| compound | symmetry | case | theory | remark | formation energy [eV] |
|---|---|---|---|---|---|
| La8Sb5Te | I-4 | neutral vacant La site (site 1 of 2), vs. pure elements, 28 atoms/cell | HSE06 | doubtful: it includes the strain energy of another functional's geometry | 1.65 |
| Na2HOBr | P2_1/m | neutral vacant Br site, vs. pure elements, 30 atoms/cell | r²SCAN+D4 | doubtful: it includes the strain energy of another functional's geometry | 4.58 |
| Cu3Ni3Ti2 | R32 | neutral Ni on the Ti site, vs. pure elements, 32 atoms/cell | MACE-MPA-0 (machine-learned potential) | - | 1.42 |
| Sn3TiS8 | R-3m | neutral vacant S site (next to 2 Sn and 1 Ti), vs. pure elements, 24 atoms/cell | PBEsol | - | 1.11 |
| PdYBa2O6 | Fm-3m | neutral vacant Pd site, vs. pure elements, 40 atoms/cell | PET-OMat-S (machine-learned potential) | - | 7.86 |
| Al3Ga4InN8 | P3m1 | neutral In on the Ga site (site 1 of 4), vs. pure elements, 48 atoms/cell | r2SCAN | - | 1.53 |
| Tl2PdBr4 | P4/mmm | neutral Pd vacancy, 28-atom cell, from the pure elements | LDA | doubtful: it includes the strain energy of another functional's geometry | 2.28 |
| AlGa3P3Sb | Amm2 | neutral Ga on the Al site, vs. pure elements, 32 atoms/cell | r2SCAN | - | 0.21 |
| Sn2Si2CGe3 | Cmm2 | neutral Si vacancy (next to 1 C), 32-atom cell, from the pure elements | optPBE-vdW | doubtful: it includes the strain energy of another functional's geometry | 2.25 |
| SnGa2Au5La | P4/mmm | neutral vacant Sn site, vs. pure elements, 36 atoms/cell | r2SCAN | - | 0.51 |
| ThS2 | Fm-3m | neutral S vacancy, 48-atom cell, S-rich | N12 | - | 3.86 |
| YbCoIn5 | P4/mmm | neutral Co vacancy, 28-atom cell, from the pure elements | r²SCAN+rVV10 | - | 0.25 |
| RuTaSi | P2_1/m | neutral Ru on the Si site (next to 3 Ru and 6 Ta), vs. pure elements, 36 atoms/cell | r²SCAN+D3(BJ) | - | 2.74 |
| Zr3AlO | Cmcm | neutral Al interstitial, 30-atom cell, from the pure elements | PBEsol | - | 3.30 |
| Sn2Hf3S2Se8 | P-3m1 | neutral vacant Se site (site 4 of 4), vs. pure elements, 45 atoms/cell | rVV10 | doubtful | 3.39 |
| Ni8PdPtFe2 | P4/mmm | neutral vacant Ni site (site 3 of 3), vs. pure elements, 48 atoms/cell | PBEsol | - | 1.62 |
| Al4AgNi3 | P4/mmm | neutral Ni on the Ag site, vs. pure elements, 32 atoms/cell | BEEF-vdW | doubtful: it includes the strain energy of another functional's geometry | -1.03 |
| ZnCdLa2As2O2 | P-4m2 | neutral vacant As site, vs. pure elements, 32 atoms/cell | r2SCAN | doubtful | 1.86 |
| Sn7Si5 | Pm | neutral Sn on the Si site (site 4 of 5), 24-atom cell, Si-rich growth conditions | LDA | doubtful: it includes the strain energy of another functional's geometry | -0.47 |
| Pd6CoMn | P4/mmm | neutral O interstitial defect, vs. pure elements, 32 atoms/cell | r²SCAN+rVV10 | doubtful: it includes the strain energy of another functional's geometry | -0.07 |
| GaCuPt2 | I4/mmm | neutral vacant Cu site, vs. pure elements, 32 atoms/cell | PBEsol | - | 0.66 |
| AgNCO | Cmcm | neutral native Ag interstitial, vs. pure elements, 32 atoms/cell | HSE06+D3(BJ) | doubtful: it includes the strain energy of another functional's geometry | 2.77 |
| Ru6TaTi | P4/mmm | neutral vacant Ru site (next to 8 Ru, 2 Ta and 2 Ti), vs. pure elements, 32 atoms/cell | HSE06 | doubtful: it includes the strain energy of another functional's geometry | 2.20 |
| FeHfBa2O6 | Fm-3m | neutral vacant O site, vs. pure elements, 30 atoms/cell | HSE06 | doubtful: it includes the strain energy of another functional's geometry | 0.11 |
| Sr3La3ScSe8 | R-3m | neutral La vacancy, 30-atom cell, from the pure elements | r²SCAN+D3(BJ)-ATM | - | 2.94 |
| RhCaN | P4_2/mmc | neutral vacant Rh site, vs. pure elements, 24 atoms/cell | r²SCAN+SOC | - | 2.08 |
| Ni3NbTi4Ge4 | Pm | neutral vacant Ni site (3-fold site), vs. pure elements, 24 atoms/cell | PBEsol | - | 2.01 |
| r-boron nitride | R3m | neutral native B interstitial, 64-atom cell, B-rich growth conditions | r²SCAN+rVV10 | - | 6.10 |
| UAsS | I4/mmm | neutral vacant As site, vs. pure elements, 30 atoms/cell | SOGGA | doubtful: it includes the strain energy of another functional's geometry | 0.96 |
| In3Al5N8 | Cm | neutral N vacancy (site 1 of 8), 48-atom cell, from the pure elements | PET-OMat-S (machine-learned potential) | - | 1.87 |
| LaIr3Ni2 | P6/mmm | neutral La-on-Ni antisite, 36-atom cell, from the pure elements | BEEF-vdW | doubtful: it includes the strain energy of another functional's geometry | 2.50 |
| ordered In0.5Al0.5P | Pmm2 | neutral vacant P site (site 5 of 6), vs. pure elements, 24 atoms/cell | r2SCAN | - | 3.53 |